DD-PBE0 on HSE06 geometries run on zircon (O4SiZr), zirconium-site vacancy neighboring a substitutional phosphorus impurity at the silicon site, charge 0, spin 1/2, about C1 symmetry, nucleus: O with 1 Si at 1.63 Å and 2 Zr at 2.13 to 2.33 Å, 2.76 Å from the atom with the most spin (remark: this charge is never the stable one; the sign means little, as η is near 1) finished: ¹⁷O NQCC = 2.79 MHz
r2SCAN on HSE06 geometries run on monoclinic HfO2, hydrogen interstitial neighboring a substitutional niobium impurity at the hafnium site, charge +1, spin 1/2, about C1 symmetry, nucleus: O with 1 Nb at 2.15 Å and 3 Hf at 2.16 to 2.24 Å, 2.15 Å from the atom with the most spin finished: ¹⁷O NQCC = 0.99 MHz, local spin population from Voronoi analysis = 0.022 electrons
DD-PBE0 on HSE06 geometries run on α-Al2O3 (R-3c), Ge on Al's site next to interstitial O, charge 0, spin 1/2, about C1 symmetry, nucleus: O with 3 Al at 1.83 to 2.03 Å and 1 Ge at 1.88 Å, 3.89 Å from the atom with the most spin (remark: this charge is never the stable one; the sign means little, as η is near 1) finished: ¹⁷O NQCC = -3.68 MHz
PBEsol on HSE06 geometries run on baddeleyite (O2Zr), substitutional titanium impurity at the zirconium site neighboring a substitutional fluorine impurity at the oxygen site, charge -1, spin 1, on the O site with 3 Zr at a mean 2.09 Å, about C1 symmetry, nucleus: O with 3 Zr at 2.12 to 2.18 Å and 1 Ti at 2.27 Å, 2.27 Å from the atom with the most spin (remark: the sign means little, as η is near 1) finished: ¹⁷O NQCC = -0.04 MHz